{"compound": "Ga2AlAs3", "space_group": "P-4m2", "system": "P-4m2 order with 22% unlike pairs", "method": "MACE-MPA-0+D3(BJ) (machine-learned potential)", "energy of formation [eV/atom]": -0.36}